According to r2SCAN meta-GGA, Sc2Ni4ZnGe3 in No. 115 has a single-crystal elastic constant C11 of 194 GPa, a single-crystal elastic constant C12 of 87.5 GPa, a single-crystal elastic constant C13 of 128 GPa, a single-crystal elastic constant C33 of 190 GPa, a single-crystal elastic constant C44 of 50.6 GPa and a single-crystal elastic constant C66 of 44.2 GPa.
At the r2SCAN+rVV10 level, BiGaTe in No. 6 shows a single-crystal elastic constant C46 of -3.2 GPa.
At the r2SCAN+U level, ZnNiVO4 in No. 20 shows a single-crystal elastic constant C44 of 83.1 GPa, a single-crystal elastic constant C55 of 88.0 GPa and a single-crystal elastic constant C66 of 83.4 GPa.
At the r2SCAN+U level, LiNbO3-type FeScO3 in R3c shows a single-crystal elastic constant C11 of 338 GPa, a single-crystal elastic constant C12 of 168 GPa, a single-crystal elastic constant C13 of 125 GPa, a single-crystal elastic constant C33 of 267 GPa, a single-crystal elastic constant C44 of 86.1 GPa and a single-crystal elastic constant C14 of 10.9 GPa.
According to r2SCAN meta-GGA, Ni2AsTe in P-6m2 has a single-crystal elastic constant C11 of 195 GPa, a single-crystal elastic constant C12 of 105 GPa, a single-crystal elastic constant C13 of 86.0 GPa, a single-crystal elastic constant C33 of 173 GPa and a single-crystal elastic constant C44 of 30.8 GPa.
According to r2SCAN+rVV10, C24H22Cu2I2N4 in No. 2 has a single-crystal elastic constant C45 of 4.7 GPa, a single-crystal elastic constant C46 of -0.4 GPa and a single-crystal elastic constant C56 of -0.8 GPa.
According to r2SCAN meta-GGA, Sr2Zn3In in No. 8 has a single-crystal elastic constant C44 of 26.7 GPa, a single-crystal elastic constant C55 of 19.9 GPa, a single-crystal elastic constant C66 of 23.5 GPa, a single-crystal elastic constant C15 of 2.9 GPa, a single-crystal elastic constant C25 of 8.1 GPa and a single-crystal elastic constant C35 of -1.0 GPa.
According to r2SCAN meta-GGA, CaSc2Mg3 in No. 123 has a single-crystal elastic constant C11 of 56.0 GPa, a single-crystal elastic constant C12 of 34.4 GPa, a single-crystal elastic constant C13 of 33.2 GPa, a single-crystal elastic constant C33 of 53.2 GPa, a single-crystal elastic constant C44 of 42.8 GPa and a single-crystal elastic constant C66 of 46.8 GPa.
According to r2SCAN+rVV10, C10H24BrN2NaO5 in No. 5 has a single-crystal elastic constant C44 of 7.2 GPa, a single-crystal elastic constant C55 of 5.1 GPa, a single-crystal elastic constant C66 of 8.9 GPa, a single-crystal elastic constant C15 of 2.2 GPa, a single-crystal elastic constant C25 of 0.8 GPa and a single-crystal elastic constant C35 of -0.9 GPa.
At the r2SCAN meta-GGA level, Cs2NpF6 in P-3m1 shows a single-crystal elastic constant C11 of 37.9 GPa, a single-crystal elastic constant C12 of 17.4 GPa, a single-crystal elastic constant C13 of 17.1 GPa, a single-crystal elastic constant C33 of 31.4 GPa, a single-crystal elastic constant C44 of 14.7 GPa and a single-crystal elastic constant C14 of -1.4 GPa.
At the r2SCAN meta-GGA level, Sc3Fe4P4 in Immm shows a single-crystal elastic constant C11 of 226 GPa, a single-crystal elastic constant C12 of 110 GPa, a single-crystal elastic constant C13 of 92.3 GPa, a single-crystal elastic constant C22 of 120 GPa, a single-crystal elastic constant C23 of 35.4 GPa and a single-crystal elastic constant C33 of 272 GPa.
At the r2SCAN+U level, RbCuFe(PO4)2 in No. 14 shows a single-crystal elastic constant C44 of 58.5 GPa, a single-crystal elastic constant C55 of 38.0 GPa, a single-crystal elastic constant C66 of 47.1 GPa, a single-crystal elastic constant C15 of 0.5 GPa, a single-crystal elastic constant C25 of -1.1 GPa and a single-crystal elastic constant C35 of -8.0 GPa.
At the r2SCAN meta-GGA level, SrY2RhO6 in P21/c shows a single-crystal elastic constant C44 of 55.2 GPa, a single-crystal elastic constant C55 of 66.0 GPa, a single-crystal elastic constant C66 of 40.4 GPa, a single-crystal elastic constant C15 of 3.0 GPa, a single-crystal elastic constant C25 of -5.8 GPa and a single-crystal elastic constant C35 of 8.5 GPa.
According to r2SCAN meta-GGA, Zr2Ni2Zn in P4/mbm has a single-crystal elastic constant C11 of 193 GPa, a single-crystal elastic constant C12 of 106 GPa, a single-crystal elastic constant C13 of 119 GPa, a single-crystal elastic constant C33 of 187 GPa, a single-crystal elastic constant C44 of 55.0 GPa and a single-crystal elastic constant C66 of 64.5 GPa.
At the r2SCAN+U level, Ca2NiWO6 in P21/c shows a single-crystal elastic constant C11 of 256 GPa, a single-crystal elastic constant C12 of 117 GPa, a single-crystal elastic constant C13 of 105 GPa, a single-crystal elastic constant C22 of 258 GPa, a single-crystal elastic constant C23 of 110 GPa and a single-crystal elastic constant C33 of 267 GPa.
At the r2SCAN meta-GGA level, Nb7Mo in No. 139 shows a single-crystal elastic constant C11 of 209 GPa, a single-crystal elastic constant C12 of 200 GPa, a single-crystal elastic constant C13 of 143 GPa, a single-crystal elastic constant C33 of 264 GPa, a single-crystal elastic constant C44 of 7.0 GPa and a single-crystal elastic constant C66 of 59.5 GPa.